Computed values

Na2NiO3 (#12); PBEsol; mean bond length between the Ni site and its 6 nearest neighbours: 1.919 Å
Ba4SnGeBi4 (Cm), -1.2% biaxial strain in the (010) plane; PET-OMat-S (machine-learned potential); E_strained − E_unstrained: 1.577 meV/atom; mean biaxial stress (tension positive): -0.544 GPa